At the r2SCAN+rVV10 shifted to the HSE06 gap level, the barium neptunium sulfide Ba₄Np₃S₁₀ [I4/mmm] shows a calculated absorption edge offset above E_g of 0.15 eV, a photon energy at which the direct absorption coefficient reaches 10 μm⁻¹ of 2.93 eV, an optical absorption coefficient for vertical transitions at a wavelength of 589 nm of 0.00 per μm and a maximum theoretical PV efficiency for a 0.5-micrometer-thick absorber (direct absorption only) of 11.1 %. At the r2SCAN shifted to the HSE06 gap level, the calcium zirconium nitride Ca₇ZrN₆ [Ibam] shows a calculated absorption edge offset above E_g of 0.45 eV, a photon energy at which the direct absorption coefficient reaches 10 μm⁻¹ of 3.31 eV, an optical absorption coefficient for vertical transitions at a wavelength of 589 nm of 0.00 per μm and a maximum theoretical PV efficiency for a 0.5-micrometer-thick absorber (direct absorption only) of 10.1 %.